DFT results

Calculations on Na2CuTaS4 [I-42m] with DFT-PBEsol yield a hole effective mass (harmonic mean over directions) of 1.592 mₑ, a stiffness matrix element C11 of 50.72 GPa, a stiffness matrix element C12 of 34.87 GPa, a stiffness matrix element C13 of 32.76 GPa and a stiffness matrix element C33 of 65.46 GPa.
With WC, we obtain for PbH2CdO2Cl2 [P3m1] a hole effective mass (harmonic mean over directions) of 1.465 mₑ, a polycrystalline shear modulus in the Voigt-Reuss-Hill approximation of 13.70 GPa, a Young's modulus (Voigt–Reuss–Hill average) of 37.82 GPa, a stiffness matrix element C11 of 73.66 GPa and a stiffness matrix element C12 of 46.36 GPa.
With DFT-PBEsol, we obtain for Pb2SnS2Te [P3m1] (remark: doubtful: the gap is so narrow that the bands may be inverted) a hole effective mass (harmonic mean over directions) of 0.177 mₑ.
Calculations on Rb3NbSe3Te [R3m] with vdW-DF3-opt2 yield a hole effective mass (harmonic mean over directions) of 1.900 mₑ.